| Formula | Symmetry | Case | Functional | Remark | Calculated band gap E_g [eV] |
|---|---|---|---|---|---|
| AgAsNa2 | Cmcm | keeping the Na2AgSb lattice | GW (G0W0@r2SCAN) | - | 1.2 |
| Al3As6Ga2In | P3m1 | - | HSE06 hybrid DFT | - | 1.2 |
| VRuCuZn | F-43m | - | HSE06 hybrid DFT | - | 0.0 |
| As2Si2TaV | P4mm | - | PBEsol+DMFT | - | 0.0 |
| Al3O6Y | R3 | uniaxial strain ∥ [0001]: +1.5% | WC | - | 5.1 |
| CsRbLi2Br2Cl2 | Amm2 | - | HSE06 hybrid DFT | - | 5.6 |
| MgHgS2 | P3m1 | +1.5% uniaxial strain along [1-100] | DD-RSH-CAM | - | 2.0 |
| InAl2N3 | P-3m1 | +3% uniaxial strain along [1-100] | LDA (VWN) | - | 2.2 |
| GeO8Zn6 | Fm-3m | - | HSE06 hybrid DFT | - | 3.2 |
| TaNbMo | Imma | - | OFR2 | - | 0.0 |
| AlIrLi2O4 | P2/m | biaxial ε_∥ = +2%, (100) plane | r2SCAN meta-GGA | - | 2.0 |
| SrSc2O4 | Cmcm | - | DFT-LDA | - | 2.6 |
| HP1-S2Si | P2_1/c | uniaxial strain ∥ [010]: +2.4% | rVV10 | - | 2.9 |
| BrClF4HfK2 | Cm | under an applied pressure of 6 GPa | N12-SX | - | 6.5 |
| InO3Sc | R3c | - | DD-r2SCANH | - | 5.2 |
| tetragonal scheelite BiO4V | I4_1/a | uniaxial strain ∥ [001]: +1% | HSE06 hybrid DFT | - | 3.3 |
| MoPt2-type VPt2 | Immm | +2% biaxial strain in the (001) plane, other dimensions held | mBEEF | - | 0.0 |
| SeTeW | Pm | - | HSE06+D3(BJ) | - | 1.2 |
| F3I | Cmc2_1 | - | DSH | doubtful: the cell's symmetry or starting geometry may have kept it from a lower structure | 5.0 |
| calcium titanate-type Al2MgO4 | - | - | PBE0-1/3 | - | 9.0 |
| Fe3Ga | Immm | uniaxial [010] strain of +2%, laterally clamped | TM | - | 0.0 |
| Ga3O6Sc | R-3 | - | evGW0@r2SCAN | - | 4.7 |
| Al3As2P | Imm2 | biaxial ε_∥ = +3%, (001) plane | r2SCAN meta-GGA | - | 1.5 |
| MgOSc3 | Pm-3m | - | HSE06 hybrid DFT | - | 0.0 |
| GaIn2La3 | P-3m1 | uniaxial strain ∥ [11-20]: -0.75% | r2SCAN+D3(BJ) | - | 0.0 |
| MgO6Sr5 | C2/m | biaxial ε_∥ = +1%, (100) plane | LDA (VWN) | - | 3.3 |
| Au5Ba2S6Y | C2/m | - | WC | - | 0.6 |
| SbSc2Te | R-3m | keeping the Sc2SbSe lattice | DFT (PBEsol) | - | 0.0 |
| AlAsIn5P5 | P3m1 | - | r2SCANh | - | 1.4 |
| Pt3S2Se3Te | Cm | - | DFT-LDA | - | 0.0 |
| Pb2Mg2STe2Se | Amm2 | - | vdW-DF-cx | doubtful: the gap is so narrow that the bands may be crossed or inverted | 0.1 |
| CoLa2MnSi6 | Amm2 | biaxial ε_∥ = -1.5%, (001) plane | DFT-LDA | - | 0.0 |